Calculated properties

crystal; symmetry; case; functional; formation energy [eV per atom]
In₁₆Sn₁₆O₅₅Se; P4̄3m, cubic; -; r²SCAN; -1.73
vanadium oxide (V₄O₉); C2/m, monoclinic; -; r²SCAN+U+rVV10; -2.32
sodium thallium uranium oxide (NaTl₇U₂O₁₀); P1, triclinic; -; r²SCAN; -1.89
Zr8Pd9Sn7; F-43m; -; r²SCAN; -0.76
strontium hafnium titanium nitride (SrHf₂TiN₄); R3̄m, rhombohedral; -; r²SCAN; -1.73
Y-Ir-Al compound Y₃Ir₃Al; Cmcm, orthorhombic; -; r²SCAN; -0.96
lanthanum nitride (La₂N₃); I4̄3d, cubic; -; r²SCAN; -1.12
Y₄Bi₄AuRhSn₆O₂₈; P1, triclinic; -; r²SCANh; -2.00
barium niobium oxide (BaNbO₃); P23, cubic; -; r²SCAN; -2.92
hafnium tantalum selenide (Hf₂TaSe₆); P3̄1m, trigonal; -; r²SCAN+D4; -1.30
Th-Os-Al compound ThOsAl₂; Cmcm, orthorhombic; no spin; r²SCAN; -0.55
Y₅N₃Te₃; Cmcm, orthorhombic; -; r²SCAN; -1.74
strontium bismuth oxide (SrBi₂O₄); C2/c, monoclinic; -; r²SCAN+U; -1.94
Ba₈V₁₅TcO₄₀(SeO₃)₈; Pm, monoclinic; -; r²SCAN; -2.29
zirconium chromium germanide (ZrCrGe); Pnma, orthorhombic; -; r²SCAN; -0.58
barium terbium oxide (Ba₃Tb₄O₉); R32, rhombohedral; -; r²SCAN; -3.45
Fe₇Si₃O₁₀(OH)₈; P1, triclinic; -; r²SCAN+U+rVV10; -1.80
lithium uranium antimonide (Li₃U₃Sb₄); I4̄3d, cubic; -; r²SCAN; -0.52
barium strontium oxide (Ba₂SrO₃); Immm, orthorhombic; -; r²SCAN; -2.82
Ni-Cu-In-Sn compound NiCu₂In₅Sn; P3m1, trigonal; -; r²SCAN; -0.11
terbium chromium silicide (TbCrSi); Pnma, orthorhombic; -; r²SCAN; -0.57
Sc3O4F; Pnma; -; r²SCAN; -3.90
Ta-Nb-Tl compound Ta₁₃Nb₂Tl; P4/nmm, tetragonal; -; r²SCAN; 0.04
titanium iridium nitride (Ti₄Ir₂N₃); R3̄m, rhombohedral; -; r²SCAN; -1.40